DFT results

Formula, System, Theory, Remark, Result
cyclo[CH2CH2CH2CH2CH2] adsorbed on Mo/N-terminated β-Mo2N(001), -, r2SCAN+rVV10//rev-vdW-DF2, the same calculation in rev-vdW-DF2 missed its lab check, binding energy to the surface (negative if bound) -0.76 eV; formation energy w.r.t. CH4(g) + H2(g) 3.17 eV
"SiF4 adsorption complex on hydroxylated wz-ZnO(10-10) (3.0 terminal OH/nm², 3.0 bridging OH/nm², 3.0 H2O/nm²)", "coverage 0.75 × 10¹⁴ cm⁻², molecular state", rev-vdW-DF2//r2SCAN+rVV10, not checked against measurements, ΔE_ads (negative means binding) -0.64 eV
Ag(111) with adsorbed H2S and no other surface species or termination layer, "coverage 0.87 × 10¹⁴ cm⁻², molecular state", vdW-DF2, the same calculation in r2SCAN+rVV10 missed its lab check, ΔE_ads (negative means binding) -0.24 eV
"Ti(NMe2)4 adsorbed on hydroxylated anatase TiO2(001), with 4.7 terminal OH per nm²", "coverage 0.78 × 10¹⁴ cm⁻², molecular state", rev-vdW-DF2//r2SCAN+rVV10, "not checked against measurements; the real surface's reconstruction is left out; at best metastable, as a reacted form is lower in r2SCAN+rVV10", ΔE_ads (negative means binding) -0.87 eV
B2H6 adsorbed on bare C54-TiSi2(001), "coverage 0.64 per nm², intact", rev-vdW-DF2, "not checked against measurements; the thin slab distorts; the surface is metastable, as it has a lower form; at best metastable, as a reacted form is lower in r2SCAN+rVV10", ΔE_ads (negative means binding) -0.66 eV
"AlMe2Cl adsorbed on Ru(0001), with a quarter layer of O in hcp hollows (2×2)", "coverage 0.99 × 10¹⁴ cm⁻², molecular state", RPA@PBEsol//r2SCAN+rVV10, "not checked against measurements; counts from the monomer, though the vapour can be largely dimers", ΔE_ads (negative means binding) -1.99 eV
O3 on the (111) surface of rhodium precovered with 4.0 chlorine atoms per nm², supercell area of 1.01 nm², optB88-vdW//rev-vdW-DF2, the same calculation in rev-vdW-DF2 missed its lab check on clean surfaces; an adsorbed state may be short-lived; it may split as it lands, binding energy to the surface (negative if bound) -2.58 eV
Hf(OMe)4 adsorbed on amorphous SiO2 with 4.1 OH per nm², "coverage 0.69 per nm², intact", RPBE-D3//r2SCAN+rVV10, "the same calculation in r2SCAN+rVV10 missed its lab check; one small patch, and a learned potential made the glass; counts from the monomer, though the vapour can be largely dimers; the surface is metastable, as it has a lower form", ΔE_ads (negative means binding) -1.00 eV
NH3 on a-Si3N4 with 4.3 NH2 and 4.3 NH per nm², "coverage 0.86 × 10¹⁴ cm⁻², molecular state", r2SCAN+rVV10, "not checked against measurements; one small patch, and a learned potential made the glass; the surface is metastable, as it has a lower form", ΔE_ads (negative means binding) -0.61 eV
Al/Co-terminated CoAl(110) with adsorbed Al(CH3)2F, -, r2SCAN+rVV10//rev-vdW-DF2, "the same calculation in rev-vdW-DF2 missed its lab check; some starts fell apart, so it may be short-lived; the slab's lower magnetic state isn't used", "binding energy to the surface (negative if bound) -1.38 eV; energy of formation from Al(s), CH4(g), HF(g) and H2(g) -1.37 eV"
Hf(OMe)4 adsorbed on bare Cu2O(111), "coverage 0.81 × 10¹⁴ cm⁻², molecular state", ωB97M-V//r2SCAN+rVV10, "not checked against measurements; counts from the monomer, though the vapour can be largely dimers", ΔE_ads (negative means binding) -3.82 eV
CH2NH on Ir(111), -, rev-vdW-DF2, this method missed its lab check, "binding energy to the surface (negative if bound) -1.91 eV; reaction energy to form it from the gases CH4, NH3 and H2 0.49 eV"
Mo(110) with adsorbed NH2 and no other surface species or termination layer, "coverage 0.89 × 10¹⁴ cm⁻², molecular state", rev-vdW-DF2, the same calculation in r2SCAN+rVV10 missed its lab check, ΔE_ads (negative means binding) -3.85 eV
HBr on GaN(0001) with 75% of top Ga sites capped by OH and 25% by H2O, "coverage 0.95 × 10¹⁴ cm⁻², molecular state", HSE06-D3//r2SCAN+rVV10, "not checked against measurements; the slab has an unscreened polarization field; the surface is metastable, as it has a lower form; at best metastable, as a reacted form is lower in r2SCAN+rVV10", ΔE_ads (negative means binding) -0.25 eV
"Ga(tBu)3 adsorbed on hydroxylated α-Al2O3(0001), with 15.3 bridging OH per nm²", "coverage 0.73 × 10¹⁴ cm⁻², molecular state", r2SCAN+rVV10, not checked against measurements, ΔE_ads (negative means binding) -0.92 eV
AlCl3 on a fluorinated bixbyite Y2O3(111) slab with 3.1 F in bridging sites per nm², "coverage 0.52 × 10¹⁴ cm⁻², molecular state", r2SCAN+rVV10, "not checked against measurements; counts from the monomer, though the vapour can be largely dimers", ΔE_ads (negative means binding) -3.61 eV
SiF4 on hydroxylated monoclinic ZrO2(-111) with 4.5 bridging OH per nm², "coverage 0.75 × 10¹⁴ cm⁻², molecular state", RPBE-D3//r2SCAN+rVV10, not checked against measurements; a bond of the surface opens, ΔE_ads (negative means binding) -1.61 eV
HCOOH on Cu(111), -, optB88-vdW//rev-vdW-DF2, the same calculation in rev-vdW-DF2 missed its lab check, "binding energy to the surface (negative if bound) -0.47 eV; reaction energy to form it from the gases H2O, CH4 and H2 1.44 eV"
"BCl3 adsorbed on Ge(100)-(2×1), with one H on each dimer atom", "coverage 0.78 per nm², intact", HSE06-D3//r2SCAN+rVV10, not checked against measurements, ΔE_ads (negative means binding) -0.42 eV
HCl* on Si-terminated NbSi2(10-12), -, r2SCAN+rVV10//rev-vdW-DF2, the same calculation in rev-vdW-DF2 missed its lab check, binding energy to the surface (negative if bound) -0.23 eV
HF on AlN(10-10) with every surface Al bonded to one F and every surface N bonded to one H, "coverage 1.08 × 10¹⁴ cm⁻², molecular state", HSE06-D3//r2SCAN+rVV10, not checked against measurements, ΔE_ads (negative means binding) -0.47 eV
"Ru(EtCp)2 adsorbed on a free monolayer of MoS2, with one top S in 16 missing", "coverage 0.72 × 10¹⁴ cm⁻², molecular state", HSE06-D3//r2SCAN+rVV10, "not checked against measurements; the gap nearly closes, so it's sensitive to the cell and method", ΔE_ads (negative means binding) -1.14 eV
iPr-dad adsorbed on Co/Si-terminated CoSi(100), "iPr-dad: 1,4-diisopropyl-1,4-diazabutadiene", optB88-vdW//rev-vdW-DF2, the same calculation in rev-vdW-DF2 missed its lab check, "binding energy to the surface (negative if bound) -2.74 eV; reaction energy to form it from the gases CH4, NH3 and H2 5.44 eV"
"Co(CO)3(NO) adsorbed on bare CoSi2(111), ending in a Si-Co-Si trilayer", "coverage 0.91 per nm², intact", r2SCAN+rVV10, "not checked against measurements; at best metastable, as a reacted form is lower in r2SCAN+rVV10", ΔE_ads (negative means binding) -1.81 eV
"RuCp2 adsorbed on aminated monoclinic HfO2(001), with 3.8 bridging NH2 and 3.8 bridging OH per nm²", "coverage 0.95 × 10¹⁴ cm⁻², molecular state", rev-vdW-DF2//r2SCAN+rVV10, "not checked against measurements; the surface is metastable, as it has a lower form", ΔE_ads (negative means binding) -0.53 eV
HF/α-MoO3(010) (clean surface), "coverage 0.77 × 10¹⁴ cm⁻², molecular state", ωB97M-V//r2SCAN+rVV10, not checked against measurements, ΔE_ads (negative means binding) -0.25 eV
"tBuCOOH adsorbed on diamond(100)-(2×1), with one H on each dimer atom", "coverage 0.99 × 10¹⁴ cm⁻², molecular state", r2SCAN+rVV10, not checked against measurements, ΔE_ads (negative means binding) -0.44 eV
AlBr on W(110), -, r2SCAN+rVV10//rev-vdW-DF2, the same calculation in rev-vdW-DF2 missed its lab check, "binding energy to the surface (negative if bound) -3.41 eV; ΔEf (vs. Al(s), HBr(g), H2(g)) -2.67 eV"
SiI3N(CH3)2 adsorbed on Mo/Si-terminated tetragonal MoSi2(110), -, optB88-vdW//rev-vdW-DF2, the same calculation in rev-vdW-DF2 missed its lab check, "binding energy to the surface (negative if bound) -2.91 eV; formation energy against CH4(g), NH3(g), SiH4(g), HI(g) and H2(g) -3.67 eV"
H2O2 on clean Si(100)-p(2×2) with buckled dimers, "coverage 0.85 × 10¹⁴ cm⁻², molecular state", RPBE-D3//r2SCAN+rVV10, "the same calculation in r2SCAN+rVV10 missed its lab check; at best metastable, as a reacted form is lower in r2SCAN+rVV10", ΔE_ads (negative means binding) -0.74 eV
WCl3* on Si-terminated t-WSi2(112), -, r2SCAN+rVV10//rev-vdW-DF2, the same calculation in rev-vdW-DF2 missed its lab check, "binding energy to the surface (negative if bound) -5.34 eV; ΔEf (vs. W(s), HCl(g), H2(g)) -3.62 eV"
adsorbed NbCl5 on clean RuAl(110), "coverage 1.00 × 10¹⁴ cm⁻², molecular state", vdW-DF2, "the same calculation in r2SCAN+rVV10 missed its lab check; at best metastable, as a reacted form is lower in r2SCAN+rVV10", ΔE_ads (negative means binding) -2.21 eV